DFT results

compound	functional	remark	result
amorphous In81Ge19 oxide	r2SCAN+rVV10	a learned potential made the glass	average Born effective charge of Ge 3.44 e; average Born effective charge of In 3.31 e; average Born effective charge of O -2.09 e
a-Si₀.₅₈C₀.₁₉O₀.₀₇H₀.₁₆ (2.457 g/cc)	r2SCAN+rVV10	a learned potential made the glass	constant-volume specific heat (harmonic approximation, 100 K) 0.237 J g⁻¹ K⁻¹; constant-volume specific heat (harmonic approximation, 150 K) 0.410 J g⁻¹ K⁻¹; constant-volume specific heat (harmonic approximation, 200 K) 0.560 J g⁻¹ K⁻¹; constant-volume specific heat (harmonic approximation, 250 K) 0.683 J g⁻¹ K⁻¹; constant-volume specific heat (harmonic approximation, 300 K) 0.780 J g⁻¹ K⁻¹; constant-volume specific heat (harmonic approximation, 400 K) 0.916 J g⁻¹ K⁻¹
a-Si₀.₁₁C₀.₅₆O₀.₀₅H₀.₂₈ (1.690 g/cc)	r2SCAN+rVV10	a learned potential made the glass; this method failed its lab check; its conductivities tend to be low	thermal conductivity at 100 K from Allen-Feldman theory 0.276 W/(m·K); thermal conductivity at 150 K from Allen-Feldman theory 0.397 W/(m·K); thermal conductivity at 200 K from Allen-Feldman theory 0.490 W/(m·K); thermal conductivity at 250 K from Allen-Feldman theory 0.563 W/(m·K); thermal conductivity at 400 K from Allen-Feldman theory 0.699 W/(m·K); thermal conductivity at 500 K from Allen-Feldman theory 0.751 W/(m·K)
a-InSiSnGaOx (In:Si:Sn:Ga = 35:30:18:17)	r2SCAN+rVV10	a learned potential made the glass	dens. 5.145 g/cm³; modulus of elasticity 100.335 GPa; average cation coordination number 5.005; avg. bond length 1.974 Å; formation energy -2.169 eV atom⁻¹
a-Si₀.₈₈Na₀.₁₂O₁.₈₂	r2SCAN with HSE06's shift	a learned potential made the glass	calculated E_Tauc 7.159 eV; RI at 633 nm 1.468
amorphous Si83B17 oxynitride with 26% N	r2SCAN+rVV10	a learned potential made the glass	vL 7.22 km s⁻¹; transverse sound velocity vt 4.13 km s⁻¹
a-Ga₀.₀₇Ge₀.₁₃Te₀.₈	r2SCAN+rVV10	a learned potential made the glass	constant-volume specific heat (harmonic approximation, 500 K) 0.212 J g⁻¹ K⁻¹; constant-volume specific heat (harmonic approximation, 600 K) 0.213 J g⁻¹ K⁻¹
a-La₀.₆₆Ba₀.₃₄O₁.₃₃	r2SCAN+rVV10	a learned potential made the glass; this method failed its lab check; its conductivities tend to be low	thermal conductivity at 100 K from Allen-Feldman theory 0.395 W/(m·K); thermal conductivity at 150 K from Allen-Feldman theory 0.493 W/(m·K); thermal conductivity at 200 K from Allen-Feldman theory 0.550 W/(m·K); thermal conductivity at 250 K from Allen-Feldman theory 0.585 W/(m·K); thermal conductivity at 400 K from Allen-Feldman theory 0.632 W/(m·K); thermal conductivity at 500 K from Allen-Feldman theory 0.644 W/(m·K)
a-SiMgOxNy (Si:Mg = 88:12, O:N = 13:87)	r2SCAN	a learned potential made the glass	low-frequency dielectric constant 8.402
a-SiYOxNy (Si:Y = 73:27, O:N = 68:32)	r2SCAN	a learned potential made the glass	formation energy -2.487 eV atom⁻¹
a-Si₀.₆₈Ca₀.₂₆Mg₀.₀₆O₁.₆₈	r2SCAN+rVV10	a learned potential made the glass	constant-volume specific heat (harmonic approximation, 500 K) 0.939 J g⁻¹ K⁻¹; constant-volume specific heat (harmonic approximation, 600 K) 0.992 J g⁻¹ K⁻¹
a-Ge₀.₁₅As₀.₂₁Te₀.₆₄	r2SCAN+rVV10	a learned potential made the glass; this method failed its lab check; its conductivities tend to be low	thermal conductivity (Allen-Feldman, 300 K) 0.130 W/(m·K); coefficient of thermal diffusivity at 300 K 0.109 mm²/s